DFT-r2SCAN gives tetragonal Ti2MnNiIr2Ga2 [P-4m2] a plasma energy of 2.28 eV, a root mean square (RMS) electron velocity on the Fermi surface of 2.81 ×10⁵ m/s, a product of resistivity and mean free path of 29.5 ×10⁻¹⁶ Ω m², a lowest plasma frequency ωp of 1.67 eV, a ħω_p (max) of 3.16 eV and a ρ0λ along the best axis of 16.9 ×10⁻¹⁶ Ω m². DFT-r2SCAN gives orthorhombic Ca3AgSn2 [Pnma] a plasma energy of 1.67 eV, a root mean square (RMS) electron velocity on the Fermi surface of 2.85 ×10⁵ m/s, a product of resistivity and mean free path of 52.8 ×10⁻¹⁶ Ω m², a lowest plasma frequency ωp of 1.18 eV, a ħω_p (max) of 2.32 eV and a ρ0λ along the best axis of 28.9 ×10⁻¹⁶ Ω m². DFT-r2SCAN predicts that tetragonal Y2ScAg [P4mm] has a plasma energy of 2.36 eV, a root mean square (RMS) electron velocity on the Fermi surface of 2.45 ×10⁵ m/s, a product of resistivity and mean free path of 24.5 ×10⁻¹⁶ Ω m², a lowest plasma frequency ωp of 1.45 eV, a ħω_p (max) of 2.70 eV and a ρ0λ along the best axis of 19.5 ×10⁻¹⁶ Ω m². DFT-r2SCAN predicts that triclinic Ti4Ta2Nb [P-1] has a plasma energy of 3.05 eV, a root mean square (RMS) electron velocity on the Fermi surface of 2.12 ×10⁵ m/s, a product of resistivity and mean free path of 12.3 ×10⁻¹⁶ Ω m², a lowest plasma frequency ωp of 2.83 eV, a ħω_p (max) of 3.24 eV and a ρ0λ along the best axis of 10.8 ×10⁻¹⁶ Ω m².